DFT results

[HSE06 hybrid DFT] La2STe2 (space group Cmc21), (110) surface, 8.7 Å film: calculated min. direct gap = 1.993 eV
[HSE06 hybrid DFT] Ba1 O1, (10-10)-oriented film, roughly 8 Å in thickness, outermost Ba sites occupied by Ca: calculated min. direct gap = 2.952 eV